Calculated properties

According to r2SCAN ΔSCF on r2SCAN+rVV10 geometries, a surface Zn atom (bonded to 4 O, and to O of the adsorbate; 1.1 Å below the adsorbate-free surface's top heavy atom) beside the adsorbed product of the step OH* + H2O2 → OOH* + H2O on hydroxylated wurtzite ZnO(0001) (5.6 bridging OH/nm²) (surface coverage 0.92 nm⁻²) (remark: the slab has an unscreened polarization field; the slab's own field lowers the top's lines by roughly 0.2 eV against the substrate's; its calibration, in a metal, may not carry over; the product may have lower forms) has a core-level Zn 2p3/2 binding energy (from the vacuum level of the adsorbate-free surface, calibrated to one measured line) of 1024.35 eV.